Simulation summary

compound	symmetry	theory	energy of mixing from LiNbO3 and NaNbO3 in the R-3 structure [meV/atom]
NaLiNb<sub>2</sub>O<sub>6</sub>	R3	SevenNet-0 (machine-learned potential)	6.287